| compound | space group | system | functional | remark | result |
|---|---|---|---|---|---|
| InGaZnO4 (amorphous, low density, 5.53 g/cm³) | - | O atom (bonded to 1 In, 1 Ga and 1 Zn; to 1 In, 1 Ga and 2 Zn without the defect; 1.59 Å from the defect) at interstitial H (charge -1; as a hydroxyl; nearest metals Zn at 2.4 Å, Zn at 2.5 Å, Zn at 2.7 Å, In at 3.2 Å and Ga at 3.3 Å) | HSE06 on r²SCAN geometries | such values missed their lab check; a learned potential made the glass; it may ionize in a larger cell; metals trap two of the electrons, and in HSE06 such forms are almost never as stable as charge +1; includes a lasting rearrangement of the glass | quadrupole coupling C_Q of ¹⁷O -2.64 MHz |
| reaction CNH2* → NH2* + C* on N-terminated ε-TaN(10-11) | - | - | rev-vdW-DF2 | - | C-N distance in the transition state (breaking bond) 2.20 Å; magnitude of the transition state's imaginary frequency (rigid slab) 418 cm-1; net Bader charge on the adsorbate in the transition state -1.42 e; zero-point correction to the forward barrier -0.09 eV |
| gas-phase dissociation GeHEt2⁻ → GeHEt + C2H5⁻ | - | - | ωB97M-V//ωB97X-D3(BJ) | not checked against measurements | dissociation energy at 0 K 3.49 eV |
| [Zr(H3SiO4)2(OH)2(H2O)3] (solvent: water) | - | pentagonal bipyramidal, singlet, ligand bound by 2 O, protonated at O ×6; ligand, in any protonation state: silicate | ωB97M-V/SMD//B3LYP-D4 with 12 explicit outer waters | - | total intrinsic atomic orbital charge on the outer waters 0.16 e |
| free pair of neutral strontium and antimony atoms | - | lowest-energy state found, with respect to the isolated atoms | scalar-relativistic CCSD(T) | not checked against measurements | interaction energy (0.4 Å apart) 5392.7 eV; interaction energy (0.45 Å apart) 3829.1 eV; interaction energy (0.5 Å apart) 2816.5 eV; interaction energy (0.6 Å apart) 1635.3 eV; interaction energy (0.7 Å apart) 985.3 eV; interaction energy (0.8 Å apart) 595.7 eV |
| atomic iodine adsorbed as a layer on Ru(0001) | - | 1.02 nm² of surface per periodic cell | r²SCAN+rVV10//rev-vdW-DF2 | - | mean formation energy per adsorbate (1.0 per nm², against I2(g)) -2.86 eV; mean formation energy per adsorbate (2.0 per nm², against I2(g)) -2.86 eV; mean formation energy per adsorbate (2.9 per nm², against I2(g)) -2.86 eV; mean formation energy per adsorbate (3.9 per nm², against I2(g)) -2.85 eV; mean formation energy per adsorbate (4.9 per nm², against I2(g)) -2.75 eV; mean formation energy per adsorbate (5.9 per nm², against I2(g)) -2.57 eV |
| bare Mo(110) surface versus an amorphous Si3N4 surface with 4.3 NH2 per nm² and 4.3 NH per nm² | - | initial uptake of MoO2Cl2 after the inhibitor trichloro(propyl)silane (100 Pa; a full layer wherever it stays), at 10 Pa precursor | transition-state theory on rev-vdW-DF2//r²SCAN+rVV10 (no better than guessing on published processes) | this method missed its lab check on sticking probabilities; first steps on ideal surfaces, not a film's selectivity; one patch of a glass that a learned potential made; the limits are for a further step that takes 1 s or no time; the slab has a lower form; this approach missed its lab check on selectivity; uptake on Mo(110) may be too high; uptake on Si3N4 is rough | lower limit of log10 of the uptake rate on Mo(110) over that on Si3N4 (250 °C) 4.4; upper limit of log10 of the uptake rate on Mo(110) over that on Si3N4 (250 °C) 10.9 |
| 3C-SiC | F-43m | Rh on Si's site, charge +1, no free-carrier scattering | r²SCAN + T-matrix and Boltzmann transport | this method missed its lab check on dopants that give free carriers; the defect's scattering is probably a little low; may not be converged in the phonon mesh | lattice thermal conductivity at 300 K (1e17 defects/cm³) 501 W/(m K); lattice thermal conductivity at 300 K (1e18 defects/cm³) 475 W/(m K); lattice thermal conductivity at 300 K (1e19 defects/cm³) 386 W/(m K); lattice thermal conductivity at 300 K (1e20 defects/cm³) 217 W/(m K) |
| bare Mo(110) slab | - | reaction Mo(PhEt)2 → C16H19Mo* + H* (by C-H scission; Mo(PhEt)2 = bis(ethylbenzene)molybdenum) at a full inhibitor layer of acetylacetone (enol) (bound by Hacac → C5H7O2* + ½ H2; 3.3 per nm²), A = 1.54 nm², P = 10 Pa | transition-state theory on r²SCAN+rVV10 | not checked against measurements; assumes that the H is carried off; with estimated vibrations | log10 of the net rate per site in s⁻¹, ignoring competing reactions (150 °C) -18.0; log10 of the net rate per site in s⁻¹, ignoring competing reactions (250 °C) -15.0; log10 of the net rate per site in s⁻¹, ignoring competing reactions (350 °C) -12.9 |
| β-Si3N4(0001) with a mixed termination of 6.0 NH and 6.0 Cl per nm² | - | etch step (*N)2(*NH)SiCl + HF(g) → (*N)2(*NH)SiF + HCl(g) (HF replacing Cl), computational cell spanning 1.50 nm² in the surface plane | transition-state theory on HSE06-D3(BJ)//r²SCAN+rVV10 with a CCSD(T) cluster correction | r2SCAN+rVV10 missed its lab check on barriers | log10 of the rate of crossing the barrier in s⁻¹ (from the gas at 1 Torr, per free site, 25 °C) -28.3; log10 of the rate of crossing the barrier in s⁻¹ (from the gas at 1 Torr, per free site, 250 °C) -15.1; log10 of the rate of crossing the barrier in s⁻¹ (from the gas at 1 Torr, per free site, 600 °C) -7.9; log10 of the rate constant of crossing the barrier in s⁻¹ (from the adsorbed state, 25 °C) -21.4 |
| clean Si(100)-p(2×2) with buckled dimers | - | reaction SiMe3Cl → SiMe3* + Cl* (dissociative adsorption), cell cross-section 1.18 nm² parallel to the surface | transition-state theory on HSE06-D3(BJ)//r²SCAN+rVV10 | r2SCAN+rVV10 missed its lab check on barriers | log10 of the rate of crossing the barrier in s⁻¹ (from the gas at 1 Torr, per free site, 200 °C) 4.6; log10 of the rate of crossing the barrier in s⁻¹ (from the gas at 1 Torr, per free site, 300 °C) 3.9; log10 of the rate of crossing the barrier in s⁻¹ (from the gas at 1 Torr, per free site, 400 °C) 3.4; log10 of the rate constant of crossing the barrier in s⁻¹ (from the adsorbed state, 100 °C) 7.1; log10 of the rate constant of crossing the barrier in s⁻¹ (from the adsorbed state, 200 °C) 8.0; log10 of the rate constant of crossing the barrier in s⁻¹ (from the adsorbed state, 300 °C) 8.7 |
| β-Ga2O3 | - | Tc incorporated on the Ga sublattice, global-minimum configuration found for each charge state | r²SCAN | the supercell may bias an open shell's anisotropy; not checked against measurements | lowest principal value of the elastic dipole (positive if it expands the crystal) (charge +1, Fermi level at the valence band top) 3.0 eV; middle principal value of the elastic dipole (positive if it expands the crystal) (charge +1, Fermi level at the valence band top) 5.0 eV; highest principal value of the elastic dipole (positive if it expands the crystal) (charge +1, Fermi level at the valence band top) 5.4 eV |
| the reaction CHC* → C2* + H* on Rh(211) | - | - | r²SCAN+rVV10//rev-vdW-DF2 | the same calculation in rev-vdW-DF2 missed its lab check; the slab's lower magnetic state isn't used | activation barrier from the adsorbed reactant 1.05 eV |
| initially bare α-quartz SiO2(0001), closed by siloxane bridges, then modified (added HF: 0.7 per nm²) | - | recoil ejection of F from the surface, individual trajectory of fluorine recoiling perpendicularly outward from the very top of the slab, initial kinetic energy 8.162 eV, 1 F–Si bond to the surface, 0 K, 1.44 nm² cell | r²SCAN molecular dynamics | - | gain in potential energy (at 6.22 fs) 2.12 eV; gain in potential energy (at 13.91 fs) 4.35 eV; gain in potential energy (at 22.9 fs) 5.78 eV; gain in potential energy (at 34.9 fs) 6.47 eV; gain in potential energy (at 51.4 fs) 6.93 eV |
| the gas-phase dissociative ionization e⁻ + ZrF3Cl → ZrF3⁺ + Cl + 2 e⁻ | - | - | PBE0-D3(BJ)//ωB97X-D3(BJ) | not checked against measurements | thermochemical threshold energy at 0 K 12.96 eV |
| freestanding (001)-oriented monoclinic HfO2 (P21/c) thin film with a thickness of 6 cation layers | - | 1 O replaced by 2 F apiece on each surface per 26 Å² cell | r²SCAN+rVV10 | not checked against measurements | effective coordination number in cation layer 1 (counted from the surface, mean of both faces) 6.0; effective coordination number in cation layer 2 (counted from the surface, mean of both faces) 6.8; effective coordination number in cation layer 3 (counted from the surface, mean of both faces) 6.8 |
| gas-phase reaction Ru(acac)2(CO)2 + NH3 → Ru(NH2)(acac)(CO)2 + Hacac | - | acac: acetylacetonato | transition-state theory on PBE0-D3(BJ) | not checked against measurements; the saddle lies below the separated products; a lower saddle may have been missed; the barrier from the reactants' complex may be much higher | log10 of the rate per molecule in s⁻¹ under 100 Pa of the co-reactant (200 °C) -7.5; log10 of the rate per molecule in s⁻¹ under 100 Pa of the co-reactant (300 °C) -5.7; log10 of the rate per molecule in s⁻¹ under 100 Pa of the co-reactant (400 °C) -4.4 |
| intermediate 2 of the Zr(OH)2F-OZr(OH)3 + HF2⁻ reaction in water (Zr–O scission, cluster model of ZrO2) | - | 3 further explicit waters, etchant at 1 mol/L, a path on which the metal first binds the new group; at this point: with the bond whole and a new group other than water on the metal | ωB97M-V/SMD//B3LYP-D4 | - | Zr-O Wiberg bond order (bond to the leaving group) 0.45; intrinsic atomic orbital charge on the central Zr 1.82 e; intrinsic atomic orbital charge on the leaving O -0.83 e |
| Zn in place of one Mo atom 0.6 Å below the Si-terminated Mo3Si(110) surface | - | - | r²SCAN+rVV10 on rescaled rev-vdW-DF2 geometries | the same calculation in rev-vdW-DF2 missed its lab check on pure metals | substitution energy (Zn taken from solid Zn, Mo returned to solid Mo) 0.76 eV; segregation energy (from the like site 4.1 Å deep, negative if this site is favored) -0.96 eV |
| deposition of solid W from W(CO)6 vapor with release of 6 CO(g) | - | - | RPBE//rev-vdW-DF2 | this method missed its lab check, putting depositions too far uphill | electronic reaction energy 4.41 eV; reaction free energy with each gas at 1 bar (200 °C) 0.64 eV; reaction free energy with each gas at 1 bar (300 °C) -0.07 eV; reaction free energy with each gas at 1 bar (400 °C) -0.78 eV |
| aluminum substituted for one ruthenium atom 4.2 Å beneath the CsCl-type RuSi(110) surface terminated by both ruthenium and silicon | - | - | rev-vdW-DF2 | this method missed its lab check on pure metals | substitution energy (Al taken from solid Al, Ru returned to solid Ru) 2.29 eV |
| Li2PdGa | F-43m, cubic | - | RPBE | not checked against measurements | ballistic conductance per area (across the (001) plane) 0.892 ×10¹⁵ S/m²; ballistic conductance per area (across the (110) plane) 0.845 ×10¹⁵ S/m²; ballistic conductance per area (across the (111) plane) 0.864 ×10¹⁵ S/m²; ballistic conductance per area (mean over all planes) 0.866 ×10¹⁵ S/m² |
| the gas-phase reaction ZrCl(OiPr)3 → Zr(OiPr)3 + Cl | - | - | ωB97M(2)//PBE0-D3(BJ) | not checked against measurements | bond dissociation enthalpy at 298 K 505.7 kJ/mol |
| one lithium atom on an unsupported 1H-WSe2 monolayer with a pair of selenium vacancies stacked directly above one another in the two faces | - | - | HSE06+rVV10 on r²SCAN+rVV10 geometries | the same calculation in r2SCAN+rVV10 missed its lab check | binding energy (at its deepest site, against the free atom, positive if bound) 2.31 eV; energy relative to an adatom on the pristine sheet (at its deepest site) -1.13 eV |